Simulation summary

1. LaAlPAs (P3m1), on the lattice of InAlPAs: DFT (LDA) (remark: doubtful) near-Fermi-level density of states (DOS, window half-width ≈ 0.2 eV) 0.135 states/eV per atom
2. Al2GaN3 (P3m1), (10-10) in-plane biaxial strain of +1.5%: DFT-PBEsol c-axis length 7.765 angstrom, density 4.170 g cm⁻³, average nearest-neighbor distance 1.913 angstrom, shortest N–neighbor distance in the first coordination shell 1.907 angstrom, longest N–X distance (X = first-shell neighbor) 1.976 angstrom, ε⊥ (normal to the (10-10) plane) -0.925 %